Calculated properties

Within a mean-field microkinetic model on r2SCAN+rVV10//rev-vdW-DF2 (worse than guessing on published processes), thermal atomic layer deposition of Ru on Ru(10-15) from Ru(tmm)(CO)3 and N2H4, with the metal precursor dosed first (doses: 10 Pa for 2 s then 100 Pa for 10 s, with 5 s purges, tmm: trimethylenemethane) (remark: this model missed its lab check; every site acts as a step edge in the model; the precursor already loosens a ligand as it lands; the model has no sink for the precursor's carbon, so any that stays limits growth; no growth of Ru, with solid C favoured; that may be false, as this functional puts deposition too far uphill) is found to have a net Ru gain per ALD cycle at a substrate temperature of 100 °C of 0.00 atoms/nm², a net Ru gain per ALD cycle at a substrate temperature of 200 °C of 0.00 atoms/nm² and a net Ru gain per ALD cycle at a substrate temperature of 300 °C of 0.059 atoms/nm².
thermal ALD of RuSi on Ru/Si-terminated CsCl-type RuSi(110) from Ru(tmm)(CO)3, then SiH3Cl (doses: 10 Pa for 2 s then 100 Pa for 10 s, with 5 s purges, tmm: trimethylenemethane) was studied in a mean-field microkinetic model on optB88-vdW//rev-vdW-DF2 (worse than guessing on published processes) (remark: this model missed its lab check; the model has no sink for the precursor's carbon, so any that stays limits growth; saturation is unsure, as dense layers rebuild the surface; no growth of RuSi; that may be false, as this functional puts deposition too far uphill), where its net Ru gain per ALD cycle at a substrate temperature of 100 °C equals 0.00 atoms/nm², its net Si gain per ALD cycle at a substrate temperature of 100 °C equals 0.00 atoms/nm², its net Ru gain per ALD cycle at a substrate temperature of 200 °C equals 0.00 atoms/nm² and its net Si gain per ALD cycle at a substrate temperature of 200 °C equals 0.00 atoms/nm².